silver(I) iodide-IV
functional: r²SCAN+rVV10
elastic constant (C11): 32.3 GPa
elastic constant (C12): 11.3 GPa
elastic constant (C13): 14.3 GPa
elastic constant (C33): 18.8 GPa
elastic constant (C44): 9.1 GPa
elastic constant (C66): 3.3 GPa

Au₃Rh₂Y₃ in P6̄2m, no. 189
functional: r2SCAN
remark: metallic, and in good metals electrons carry most of the heat
electronic thermal conductivity by Wiedemann Franz at 300 K: 25 W/(m K)
bulk over shear modulus: 2.95
longitudinal sound speed: 3.86 km/s
transverse sound speed: 1.87 km/s
mean sound speed: 2.10 km/s
Debye temperature: 228 K
minimum lattice thermal conductivity: 0.56 W/(m K)

InRuSn in P4/nmm, no. 129
functional: r2SCAN
electrons per atom (filled shells, Ru 4d): 7.6
band centre from the Fermi level (filled shells, Ru 4d): -2.13 eV
electrons per atom (filled shells, In 5s): 1.1
band centre from the Fermi level (filled shells, In 5s): -5.98 eV
electrons per atom (filled shells, In 5p): 1.9
band centre from the Fermi level (filled shells, In 5p): -3.76 eV

C₄H₆HgN₈ in I4₁/a, no. 88
functional: r²SCAN+rVV10
mean Bader charge (Hg): 1.02 e
mean Bader charge (C): 0.55 e
mean Bader charge (N): -0.45 e
mean Bader charge (H): 0.07 e

VCl3·6H2O in P21/c
functional: HSE06
calculated band gap: 3.4 eV

AgBa₃Sr in P2₁/m, no. 11
functional: r2SCAN
electrons outside the atoms per formula unit: 0.09

AsC₂Cr₄Ge in P6̄m2, no. 187
functional: r2SCAN
magnetisation: 0.012 T
spin polarisation at Fermi level: 32 %

MnPO₄ (manganic phosphate) in Pnma, no. 62
functional: r²SCAN+U
gap slope with pressure: -19.4 meV/GPa
calculated gap slope with log volume: 0.94 eV
calculated least direct gap slope with log volume: 0.91 eV
log moment slope with log volume: 0.18
hydrostatic bulk modulus: 48.5 GPa

La5Zn2Ga5 in C2/m
functional: r2SCAN
mean Bader basin volume (La): 25.1 Å³
mean Bader basin volume (Zn): 20.1 Å³
mean Bader basin volume (Ga): 28.1 Å³

Ag₂Cs₃F₉La in P3̄m1, no. 164
functional: r2SCAN
volume: 20 Å³ per atom

Ce2SnH2 in I4/mmm, 119Sn Mössbauer spectrum
functional: r2SCAN
isomer shift against CaSnO3 or SnO2 (Sn): 1.88 mm/s
quadrupole splitting (Sn): -0.56 mm/s
field gradient Vzz (Sn): 6.74 ×10²¹ V/m²
field gradient's asymmetry (Sn): 0.00

Cl₆CoNaSc in P3̄1c, no. 163
functional: r²SCAN+U
volume: 24 Å³ per atom